Simulation summary

With at 0 K, the Pockels tensor, we obtain for Na2SbAsSe4 [P-1] a largest clamped Pockels coefficient r of 0.00 pm/V, a clamped n³r over the permittivity along the field in the best direction of 0.00 pm/V and a largest clamped n³r of 0.00 pm/V.